DFT results

| crystal | symmetry | case | method | remark | formation energy relative to that of interstitial C next to a vacancy of Hf [eV] |
|---|---|---|---|---|---|
| HfAl | Cmcm, no. 63 | C at a vacancy of Al near Al on Hf's site | r2SCAN | not checked against measurements | -0.24 |